Simulation summary

| crystal | space group | theory | remark | formation energy [eV/atom] |
|---|---|---|---|---|
| BaLuMn2O6 | #123 | OFR2 | - | -2.54 |
| GeBi2S4 | #119 | DFT-PBEsol | - | -0.25 |
| Cd2SnGeP4 | #1 | PBEsol+D3(BJ) | doubtful: it includes the strain energy of another functional's geometry | 0.00 |
| Re2GaC | #194 | DFT-HSE06 | doubtful: it includes the strain energy of another functional's geometry | 0.35 |
| HgRhF6 | #148 | SevenNet-0 (machine-learned potential) | - | -1.43 |
| Sr3Al3Si2SbO14 | #150 | DFT-PBEsol | - | -2.94 |
| IrCu4Ag4 | #139 | PET-OMat-S (machine-learned potential) | - | 0.21 |
| TiWAl10 | #149 | DFT-PBEsol | - | -0.17 |
| Ag8In3Sn | #160 | AM05 | doubtful: it includes the strain energy of another functional's geometry | 0.02 |
| LaGaO3 (lanthanum gallium oxide) | #221 | RPA@r2SCAN | - | -2.91 |
| Rh2CoBi | #139 | DFT-HSE06 | doubtful: it relaxed to a cell whose proportions differ from the given one's by over 8% | -0.32 |
| Ti2MoGe6 | #21 | PET-OMAD-S (machine-learned potential) | - | -0.43 |
| PdAgZnAl | #216 | DFT-PBEsol | - | -0.42 |
| Tl2GeBr3Cl2I | #8 | DFT-r2SCAN | doubtful: it includes the strain energy of another functional's geometry | -0.90 |
| Cd2ScBiO6 | #146 | DFT (LDA) | doubtful: it includes the strain energy of another functional's geometry | -1.91 |
| Ca8Pd | #225 | MS2 | doubtful: it includes the strain energy of another functional's geometry | -0.13 |